| Formula | Space group | Case | Method | Remark | Result |
|---|---|---|---|---|---|
| FeAlO4 (iron aluminum oxide) | I4_1md | (100) surface, film 9.3 angstroms in thickness | GGA-PBEsol | not the ground state | work function 7.3 eV |
| Be2BO3F | R-3c | N substituting for O, 1 in 18 | GGA-PBEsol | - | calculated widest gap near the Fermi level 4.407 eV; calculated gap between filled and empty levels 1.398 eV |
| CuAuSn | F-43m | (110) surface, 8.6 Å film | r²SCAN | doubtful | density of states within about 0.2 eV of the Fermi level 0.335 states/eV per atom |
| Na4SiCN4 | C2/m | - | SevenNet-0 (machine-learned potential) | doubtful | shear modulus (Hill average) 21.67 GPa; Young's modulus (Hill average) 55.38 GPa; highest zone-centre vibration of the computed cell 1991 cm⁻¹; energy of mixing from Na2CN2 and Na2SiN2 in the C2/m structure 16.30 meV/atom; Poisson's ratio (Hill average) 0.278; longitudinal speed of sound in a polycrystal 5.802 km/s |
| ordered Cd0.5Hg0.5S | Pmc2_1 | - | HSE | - | calculated widest gap near the Fermi level 1.295 eV; calculated gap between filled and empty levels 1.295 eV |
| HfTaV2Ge2 | P4mm | - | GGA-PBEsol | - | density of states within about 0.4 eV of the Fermi level 0.484 states/eV per atom |
| Li2YScSe4 (lithium yttrium scandium selenide) | P2/m | neutral Li(Y), 32-atom supercell, referenced to the pure elements | r²SCAN+D3(BJ) | - | formation energy 5.3 eV |
| Cd7ZnS6Se2 | P3m1 | neutral Se vacancy (next to 4 Cd), 48-atom cell, from the pure elements | r²SCAN+D3(BJ)-ATM+SOC | - | formation energy 2.7 eV |
| Bi2Se2S | C2/m | - | PET-MAD-S 1.6+D3(BJ) (machine-learned potential) | - | volume 28 Å³ per atom |
| Zn5S2SeTe2(11-20) slab | R3m | film 6.0 angstroms in thickness | DFT-LDA | - | electron affinity 3.7 eV |
| Ti5Se4 (titanium selenide) | I4/m | - | TM | - | density of states within about 0.4 eV of the Fermi level 0.773 states/eV per atom |
| LiH2N | C2/c | 2D form, 3 layers thick | r²SCAN+D3(BJ) | - | electron affinity 1.3 eV |
| intermetallic NbIr2Cu | - | (100)-cut slab, t_film ≈ 8 Å, surface ∥ parent {110}_tet, Pd replacing the outermost Cu | TM | doubtful | density of states within about 0.2 eV of the Fermi level 0.726 states/eV per atom |
| intermetallic YRhAu2(100) slab | I4/mmm | film 4.0 angstroms in thickness | r²SCAN | - | calculated band gap 0.0 eV |
| intermetallic CoPt5(10-10) slab | P-62m | film 8.2 angstroms in thickness | HSE | doubtful: it includes the strain energy of another functional's geometry | surface energy 1.7 J/m² |
| HfZr2Se3TeS2 | Cm | - | DFT-LDA | doubtful: it includes the strain energy of another functional's geometry | energy of mixing from HfZr2Se3Te3 and HfZr2Se3S3 in the Cm structure 5.614 meV/atom |
| palmierite-type Sr3V2O8 | - | Sn(V), doped with 12.5% tin | r²SCAN+rVV10 | doubtful: the cell's symmetry or starting geometry may have kept it from a lower structure | largest spin moment on one atom 0.287 μB |
| ZnSnSb2 | I-42d | Cd substituting for Zn, 1 in 8 | MS0 | doubtful: it includes the strain energy of another functional's geometry | substitution energy 0.1 eV |
| CaZnAsH | R-3m | - | mBEEF | - | hole mass (harmonic mean over directions) 0.218 m_e |
| BaSr3Sb2O | I4mm | - | MACE-MPA-0 (machine-learned potential) | - | shear modulus (Hill average) 24.86 GPa; Young's modulus (Hill average) 61.32 GPa; elastic constant C11 75.06 GPa; elastic constant C12 22.31 GPa; elastic constant C13 20.68 GPa; elastic constant C33 67.77 GPa |
| intermetallic IrNi2 | I4/mmm | Pt(Ir), doped with 20% platinum | optB86b-vdW | - | density of states within about 0.4 eV of the Fermi level 1.736 states/eV per atom |
| intermetallic WCo(11-20) slab | R-3m | film 6.7 angstroms in thickness | HSE | - | calculated band gap 0.0 eV |
| β-Ta2N | - | - | optB88-vdW | - | density of states within about 0.4 eV of the Fermi level 0.379 states/eV per atom |
| intermetallic IrRh8 | I4/mmm | - | GGA-PBEsol | - | density of states within about 0.2 eV of the Fermi level 1.188 states/eV per atom; shear modulus (Hill average) 183.3 GPa; Young's modulus (Hill average) 458.5 GPa; elastic constant C11 573.2 GPa; elastic constant C12 131.6 GPa; elastic constant C13 213.5 GPa |